TiCrCu4Al2 (P4/mmm) was studied in DFT (r2SCAN), where its electron occupation of the 3p subshell per aluminum atom equals 2.9 and its band center ε_3p − EF of occupied Al states equals -3.49 eV.
Within DFT (r2SCAN), Ti12SnBi3 (Pmmm) is found to have an electron occupation of the 6s subshell per bismuth atom of 1.6, a band center ε_6s − EF of occupied Bi states of -12.13 eV, an electron occupation of the 6p subshell per bismuth atom of 3.8 and a band center ε_6p − EF of occupied Bi states of -3.99 eV.